DFT results

densified vitreous SiO2, one Ar atom, at one supercell's bottleneck, ringed by 9 Si and 9 O atoms and centred 1.99 Å from the nearest atom of the empty host, with a closest Ar–O contact of 2.54 Å; r2SCAN on r2SCAN+rVV10 geometries (remark: not checked against measurements; the glass is a bond-switching model); percolation barrier for permeation through the glass, measured from the free gas: 2.48 eV; diffusion energy barrier ΔE_diff (top of the easiest pathway through the glass, with the lowest-energy site as zero): 2.19 eV
decomposition of surface-bound CH3I to surface-bound CH3 and iodine adatom on Rh(111); rev-vdW-DF2; stretched C-I bond length in the TS geometry (bond breaking): 2.51 Å; imaginary frequency of the transition state (magnitude, rigid slab): 296 1/cm; q_ads(TS), net Bader charge: 0.12 e; zero-point vibrational energy correction to the forward reaction barrier: -0.07 eV
the Ti adatom on Si/Ti-terminated FeB-type TiSi(101), ideal cut, lowest-energy termination; RPBE (remark: not checked against measurements; uses lower magnetic states in which it wasn't relaxed); effective formation energy (stoichiometric bulk reference, 300 °C): 0.61 eV
the gas-phase reaction HfCl(NH2)3 → Hf(NH2)3 + Cl; a collision-limit estimate on r2SCAN-D4//PBE0-D3(BJ) (remark: not checked against measurements); log10 of the upper limit to the high-pressure-limit rate constant (s⁻¹) at 200 °C: -41.3; log10 of the upper limit to the high-pressure-limit rate constant (s⁻¹) at 300 °C: -31.2; log10 of the upper limit to the high-pressure-limit rate constant (s⁻¹) at 400 °C: -24.1
near-interface oxygen vacancy in a-SiO2/a-InGaZnO4, structural model 2, 0.5 Å into the amorphous SiO2 from interface 2, total charge +1, reaction: H in the O vacancy → the vacancy + H on a nearby anion; HSE06 + transition-state theory with a kT/h prefactor (remark: one path at one site in one model; not checked against measurements); log10 of the ZPE-corrected forward rate constant in s⁻¹ at 125 °C: -20.8; log10 of the ZPE-corrected forward rate constant in s⁻¹ at 400 °C: -6.8
reaction TiCl3(g) → TiCl2(g) + Cl(g); PBE0-D3(BJ)//ωB97X-D3(BJ) (remark: not checked against measurements); ΔE_diss(0 K): 4.46 eV
amorphous InGaZnO4, O atom (bonded to 3 In and 1 Zn; 2.98 Å from the defect) at interstitial H (charge -1; as H on metal; nearest metals In at 1.9 Å, In at 2.0 Å, Zn at 3.3 Å, Zn at 3.3 Å and Ga at 3.3 Å); LAK on r2SCAN geometries (remark: such values missed their lab check; a learned potential made the glass; usually not the lowest form at this charge; the sign means little, as η is near 1); ¹⁷O quadrupole coupling C_Q (eQV_zz/h): -2.10 MHz
trigonal lithium niobate, H interstitial (H_i); HSE06 (remark: a lower state may be missing; not checked against measurements); zero-phonon line for hole capture in charge state 0: 4.51 eV; relaxation energy for hole capture in charge state 0: 0.87 eV; mean energy of the phonons coupled to hole capture by a centre of charge 0: 93 meV; HR factor S, lower limit (h⁺ capture, charge state 0): 9.3; ΔE_b (classical, nonradiative hole capture, q = 0): 3.82 eV; luminescence band maximum for radiative capture of a hole by the defect with charge 0: 3.64 eV
Ru solute at the Cu(111)∥BLG coincidence-lattice interface, most stable site, one solute atom per 0.66 nm², matched at 12:13 surface cells, rotated by 16.1°, graphene strained by -1.5% and -1.5%; r2SCAN+rVV10 (remark: an idealized interface, with no sites tried inside the graphene); smallest Ru-Cu spacing around the Ru solute: 2.51 Å; q_Bader of the Ru solute: -0.22 e; Hirshfeld magnetic moment of the ruthenium solute: 0.00 Bohr magnetons; Ru solute Voronoi volume: 11.6 Å^3
fluorine–vanadium neutral-atom pair in isolation, lowest state identified, spin-unrestricted SCF; scalar-relativistic r2SCAN; ⟨S**2⟩ at r = 0.4 Å: 0.00; ⟨S**2⟩ at r = 0.45 Å: 0.12; ⟨S**2⟩ at r = 0.5 Å: 0.86; ⟨S**2⟩ at r = 0.6 Å: 2.00; ⟨S**2⟩ at r = 0.7 Å: 2.00; ⟨S**2⟩ at r = 0.8 Å: 2.00
gas-phase reaction CH2F2 → CHF + HF; r2SCAN+rVV10//PBE0-D3(BJ) (remark: the same calculation in ωB97M-V missed its lab check on main-group barriers; the saddle lies below the separated products); ΔH‡_298 (single step): 313.0 kJ mol⁻¹
CH3CH2CHC* dissociation into CH3CHCHC* + H* on ScSi(010) (Sc/Si termination, c < a < b setting); harmonic transition-state theory on rev-vdW-DF2 (remark: this method missed its lab check on barriers; the program warned about an electronic state); lg(k_fwd/s⁻¹) at 200 °C: 5.6; lg(k_fwd/s⁻¹) at 300 °C: 6.9; lg(k_fwd/s⁻¹) at 400 °C: 7.9; log10 k_b (s⁻¹ per site, unit coverages) at 300 °C: 5.3
β-Si3N4 in P63/m, Ta on Si's site, charge 0, spin 1/2, about Cs symmetry, nucleus: Si with 4 N at 1.69 to 1.74 Å, 3.04 Å from the atom with the most spin, mean of 2 alike; HSE06 (remark: the isotropic part lacks core polarization); Si-29 contact hyperfine constant: -46.1 MHz; A_dip(²⁹Si) (A∥ = A_iso + 2A_dip): -2.80 MHz
amorphous 4:2:3 indium-gallium-zinc oxide, In atom (with a share of the trapped electrons; neighbours O at 2.16, 2.18, 2.24, 2.25 and 2.28 Å; nearest metal In at 2.80 Å; 4.8 Å from the defect) at interstitial H (charge -1; as a hydroxyl; nearest metals In at 2.6 Å, In at 2.7 Å, In at 2.8 Å, In at 2.8 Å and Zn at 3.1 Å); HSE06 ΔSCF on r2SCAN geometries (remark: not checked against measurements; a learned potential made the glass; it may ionize in a larger cell; metals trap two of the electrons, and in HSE06 such forms are almost never as stable as charge +1; includes a lasting rearrangement of the glass; without the cell's charged background, about 0.2 eV higher per unit of positive charge); In 3d core-level shift (CLS) from the mean In binding energy in the pristine film: -0.47 eV
c-silicon, vanadium interstitial, charge +1, spin 2, about D2d symmetry, nucleus: Si with 4 Si at 2.33 to 2.41 Å and 1 V at 2.48 Å, 2.48 Å from the atom with the most spin, mean of 4 alike; PBEsol on HSE06 geometries (remark: the ground state is unsure; not a gapped ground state in this method); local spin population from Voronoi analysis: 0.106 electrons
AlCl3 adsorbed on hydroxylated rutile SnO2(110), with 4.7 terminal OH and 4.7 bridging OH per nm², coverage 0.78 per nm², intact; rev-vdW-DF2//r2SCAN+rVV10 (remark: not checked against measurements; depends on the slab's thickness; counts from the monomer, though the vapour can be largely dimers; a bond of the surface opens); binding energy to the surface (negative if bound): -1.93 eV
SiH4_ad on the Si-terminated (112) facet of tetragonal MoSi2 in the presence of 16.9 preadsorbed silicon atoms per nm², A = 1.24 nm²; RPBE//rev-vdW-DF2 (remark: the same calculation in rev-vdW-DF2 missed its lab check on clean surfaces; the surface itself rearranges; the layer rearranges into a lower form than its reference; the layer has a lower arrangement that the search missed); ΔE_ads (negative for stable adsorption): 0.18 eV; ΔΔE_ads vs. clean surface (positive = weaker binding): 0.07 eV
aqueous conversion of [NiCl4(H2O)2]²⁻ (octahedral, triplet) to [NiCl4(H2O)]²⁻ (square pyramidal, triplet), liquid water as the balancing species; LC-ωPBE-D3(BJ)/SMD//B3LYP-D4 with no outer waters (remark: not checked against measurements; a species may have a lower form); ΔG⦵ at 25 °C: -10.9 kJ mol⁻¹
monoclinic HfO2 in P21/c, Y on Hf's site, net spin 1 μB at charge 0 and 0 μB at charge -1; HSE06 (remark: the same atoms are lower as another defect; the host also self-traps holes; such energies were too low in their lab check); vertical optical ionization energy, hole to the valence band, initial charge state 0: 1.76 eV
shorted thin-film capacitor of wurtzite-structured Al0.67Sc0.33N(0001) with Zr-terminated ZrN(111) as top and bottom electrodes, 8-cation-layer film, minority cations ordered in zigzag chains, NaCl-type ZrN electrodes strained to the film's lattice, monodomain, sharp interfaces; RPBE on r2SCAN+rVV10 geometries (remark: the same calculation in r2SCAN+rVV10 missed its lab check; a band edge may be pinned at the Fermi level; includes any change in the interface's bonding); n-type SBH difference between polarization states (away from minus toward the electrode): 0.41 eV
second transition state in the aqueous cleavage of the Si-Si bond of Si(SiH3)2(OH)-SiH3 (a cluster model of silicon) by HF with H3O⁺, 3 further explicit waters, etchant at 1 mol/L, its parts already together, associative path; at this point: Si-Si breaks and 2 H transfers; ωB97M-V/SMD//B3LYP-D4; Wiberg bond index of the Si–Si bond to the leaving group: 0.07; net atomic charge of the silicon centre from intrinsic atomic orbitals: 1.11 e; leaving Si atom charge (IAO): -0.22 e
orthorhombic HfO2(100) film on an amorphous SiO2 substrate, Si atom (bonded to 4 O at 1.62 to 1.64 Å; 5.3 Å into the amorphous SiO2 from the interface) in a stack; HSE06 (remark: one small model of the interface); q_IAO(Si) in the ground state: 1.84 e
WCl2⁻ + F dissociation channel of electron attachment to an isolated WFCl2 molecule; r2SCAN-D4//ωB97X-D3(BJ) (remark: not checked against measurements; a ground state's spin is unsure); thermochemical onset at 0 K: 4.16 eV
Ni2Si in Pnma, (101) surface, outer planes as cut: Si/Ni/Ni/Ni at depths of 0.0/0.2/0.3/0.7 Å, axes: 5.0 × 3.7 × 7.0 Å; RPBE//rev-vdW-DF2 (remark: not checked against measurements); E_vac − E_F: 4.6 eV; vs lab value: Ni2Si (Pnma): work function = 4.94 eV
bare α-Al2O3(1-102), surface Al atom (bonded to 5 O; 0.4 Å below the surface's top heavy atom; one of 10 alike); r2SCAN ΔSCF on r2SCAN+rVV10 geometries; Al 2p3/2 CLS relative to the substrate component: 0.37 eV; initial-state Al 2p3/2 chemical shift referenced to the substrate signal: 0.13 eV; core-hole screening contribution to the Al 2p3/2 BE shift relative to the substrate signal: 0.24 eV
adsorbate-free Mo(110) surface, ordered monolayer of the thiol C8H18S (R-SH → RS* + ½ H2, R = octyl), molecular coverage 3.58 nm⁻², 1 per periodic cell; rev-vdW-DF2 (remark: this kind of calculation missed its lab check; such tilts were far too large); chain tilt angle from the surface normal: 51 degrees
gas-phase ion-pair formation e⁻ + InMe2(Me-amd) → InMe2⁺ + Me-amd⁻ + e⁻, Me-amd: N,N'-dimethylacetamidinato; B2GP-PLYP-D3(BJ)//ωB97X-D3(BJ) (remark: not checked against measurements); thermochemical onset at 0 K: 7.79 eV
intermediate of the gas-phase abstraction Ta(CH3)3Cl2 + SiH3 → Ta(CH3)3Cl + SiH3Cl, doublet, with both the old and the new bonds; ωB97X-D3(BJ); relative entropy at 298 K and 1 bar (vs. separated reactants): -154.7 J/(mol K); length of the extra tantalum-silicon bond connecting the two reaction partners: 2.67 Å; bond order (Mayer) of the additional Ta···Si bonding interaction between the reactants: 0.59; Hirshfeld charge of the first reactant fragment: -0.05 e; net spin population on the first reactant fragment: 0.71
isolated Y atom on substrate-free 1H-NbS2 single layer with a through-thickness S divacancy, one S atom missing from each face at the same lateral site, adsorption minimum, periodically repeated 46-atom sheet; rev-vdW-DF2; φ on the metal-atom side: 5.10 eV
Ti_Zr in the TiN(001)–m-ZrO2(010)–TiN(001) capacitor stack with 5.5 surplus O per nm², in m-ZrO2, 3.1 Å from the outermost atomic plane of the electrode at interface 1, coordinated by 7 O, 9.2×10¹³ cm⁻²; PBEsol (remark: one site in one model); ΔN_Bader of the electrode due to the defect (positive for electrons gained): -0.10; atoms-in-molecules (AIM) net charge on the titanium atom: 2.21 e
C54 titanium digermanide in Fddd, no. 70, a < b < c; TASK (remark: not checked against measurements); (ρ₀λ)_a, constant mean free path: 12.8 ×10⁻¹⁶ Ω m²; (ρ₀λ)_b, constant mean free path: 15.1 ×10⁻¹⁶ Ω m²; ρ₀λ product along c (constant mean free path approximation): 15.4 ×10⁻¹⁶ Ω m²; orientation-averaged ρ₀λ figure of merit in the constant-mean-free-path approximation: 14.3 ×10⁻¹⁶ Ω m²
bare Co(0001), surface Co atom (bonded to 9 Co, and to Cl of the adsorbate; 0.1 Å above the adsorbate-free surface's top heavy atom; one of 3 alike) beside reacted SiHCl3 (split into Cl2Si (on Co), H (on Co) and Cl (on Co)), coverage 1.19 per nm²; RPBE ΔSCF on r2SCAN+rVV10 geometries (remark: its lab check passed, but had no case like this; its calibration, in a metal, may not carry over; other products may be lower; about the mean of a spin-split line); E_B(Co 2p3/2) (E_F = 0, calibrated to one experimental line): 778.08 eV